## metallic lithium in Fm-3m, #225, (001) surface, 10.8-Å-thick slab
revPBE results
surface energy σ: 0.44 J m-2

## trigonal Te in P3221, (0001) surface, 4.0 Å film
GGA-PBEsol results
surface energy σ: 0.62 J m-2

## Cd2HgZn2S5 in R3m, #160, (11-20) surface, 6.0-Å-thick slab
r²SCAN results
surface energy σ: 0.40 J m-2

## AlGa2As3 in P3m1, #156, (11-20) surface, 10.0-Å-thick slab
DFT-LDA results
remark: doubtful: it includes the strain energy of another functional's geometry
surface energy σ: 0.85 J m-2

## bcc elemental iron in Im-3m, #229, (001) surface, 8.4-Å-thick slab
PET-OMat-S (machine-learned potential) results
surface energy σ: 2.67 J m-2
lab value: Fe (Im-3m): mean surface energy = 2.1 J/m² (generally measured just below the melting point)

## Cu2Sb-type MnAlGe in P4/nmm, (100) surface, 9.6 Å film
SevenNet-l3i5 (machine-learned potential) results
surface energy σ: 1.30 J m-2

## Pt3NiSi4 in P2_1/m, #11, (010) surface, 8.8-Å-thick slab
GGA-PBEsol results
surface energy σ: 1.79 J m-2

## TaNbO5 in P2_1/m, #11, (010) surface, 7.7-Å-thick slab
GGA-PBE results
remark: doubtful: it includes the strain energy of another functional's geometry
surface energy σ: 0.57 J m-2

## sodium tetrathioantimonate in I-43m, #217, (001) surface, 17.8-Å-thick slab
PET-OMAD-S+D3(BJ) (machine-learned potential) results
surface energy σ: 0.51 J m-2

## hcp ruthenium metal, (0001) surface, 12.7-Å-thick slab
r2SCAN+SOC results
remark: doubtful: it includes the strain energy of another functional's geometry
surface energy σ: 2.76 J m-2

## MgZnNF in P-6m2, #187, (11-20) surface, 7.0-Å-thick slab
SevenNet-0 (machine-learned potential) results
surface energy σ: 0.63 J m-2

## Ga5P4As in R3m, #160, (11-20) surface, 3.9-Å-thick slab
r²SCAN results
remark: doubtful: it includes the strain energy of another functional's geometry
surface energy σ: 0.67 J m-2

## MgS in P63mc, (10-10) surface, 3.4 Å film
GGA-PBEsol results
remark: doubtful: it includes the strain energy of another functional's geometry
surface energy σ: 0.55 J m-2

## Mg2PBr in R3m, (11-20) surface, 4.2 Å film
PET-MAD-S 1.6 (machine-learned potential) results
surface energy σ: 0.38 J m-2

## AuAgI2 in R3m, #160, (11-20) surface, 6.8-Å-thick slab
GGA-PBEsol results
remark: doubtful: the cells may differ in a second way, such as a distortion that only some of them made, so their differences needn't come from the stated change
surface energy σ: 0.01 J m-2

## In2SbAs in Cm, #8, (010) surface, 6.7-Å-thick slab
GGA-PBEsol results
surface energy σ: 0.51 J m-2

## BaAl4 in I4/mmm, #139, (100) surface, 9.0-Å-thick slab
GGA-PBEsol results
surface energy σ: 0.90 J m-2

## zinc-blende GaP in F-43m, (110) surface, 7.8 Å film
GGA-PBEsol results
surface energy σ: 0.86 J m-2
lab value: surface energy = 0.94 J/m² ((110) face, fracture energy, fracture experiments)

## Pt3Au2Cu in C2/m, (100) surface, 12.7 Å film
MACE-MPA-0 (machine-learned potential) results
surface energy σ: 1.46 J m-2

## PbSiGe2 in R3m, #160, (11-20) surface, 6.3-Å-thick slab
DFT-LDA results
remark: doubtful: it includes the strain energy of another functional's geometry
surface energy σ: 0.61 J m-2

## Y2HfSiO7 in Cm, #8, (010) surface, 9.2-Å-thick slab
MACE-MPA-0 (machine-learned potential) results
surface energy σ: 1.18 J m-2

## Pt2Al3 in P-3m1, #164, (0001) surface, 10.5-Å-thick slab
optB86b-vdW results
remark: doubtful: it includes the strain energy of another functional's geometry
surface energy σ: 1.66 J m-2

## Ge2ScSbTe5 in Cm, #8, (010) surface, 11.9-Å-thick slab
MACE-MPA-0 (machine-learned potential) results
surface energy σ: 0.08 J m-2

## Al2NP in R3m, #160, (11-20) surface, 5.2-Å-thick slab
RPBE results
surface energy σ: 0.75 J m-2

## CoPtAl2 in Pmc2_1, #26, (010) surface, 15.5-Å-thick slab
GGA-PBE results
remark: doubtful: it includes the strain energy of another functional's geometry
surface energy σ: 1.93 J m-2

## lithium metaantimonate in R-3, #148, (11-20) surface, 7.8-Å-thick slab
GGA-PBEsol results
surface energy σ: 1.30 J m-2

## CaCd2As2 in P-3m1, #164, (11-20) surface, 4.5-Å-thick slab
BLYP results
remark: doubtful: it includes the strain energy of another functional's geometry
surface energy σ: 0.38 J m-2

## Fe3CoPdNi in Amm2, #38, (010) surface, 3.7-Å-thick slab
GGA-PBE results
surface energy σ: 2.04 J m-2

## CaZn2As2 in P-3m1, #164, (11-20) surface, 8.4-Å-thick slab
PET-OMAD-S (machine-learned potential) results
surface energy σ: 0.71 J m-2

## fluorite-type platinum dialuminide in Fm-3m, #225, (111) surface, 6.8-Å-thick slab
GGA-PBEsol results
surface energy σ: 1.32 J m-2

## AuCuSn8 in C222, (100) surface, 6.4 Å film
r²SCAN results
remark: doubtful: it includes the strain energy of another functional's geometry
surface energy σ: 0.37 J m-2

## theta-Al2Cu in I4/mcm, (100) surface, 12.2 Å film
EAM (force field) results
surface energy σ: 1.31 J m-2